RPBE//rev-vdW-DF2 predicts that the reaction CH3NH2* → CH2NH2* + H* on Si-terminated NiSi2(111) (remark: not checked against measurements) has a ΔE_rxn (species adsorbed separately) of 0.28 eV.